{"compound": "tetragonal TbIrSi₃", "space_group": "I4mm, No. 107", "method": "HSE12", "calculated band gap [eV]": 0.0}
{"compound": "TiCoNi2Si2", "space_group": "P21/m", "system": "(100) surface, 11.4 Å film", "method": "HSE06", "calculated band gap [eV]": 0.0}
{"compound": "Cs₂LaAgI₆", "system": "(10-10) film, ca. 7 Å thick, outermost iodine exchanged for bromine", "method": "HSEsol", "calculated band gap [eV]": 3.8}
{"compound": "trigonal CaMg₅As₄", "space_group": "P-3m1, No. 164", "system": "(11-20)-oriented surface, 8.6 Å thick film", "method": "GGA-PBEsol", "calculated band gap [eV]": 0.8}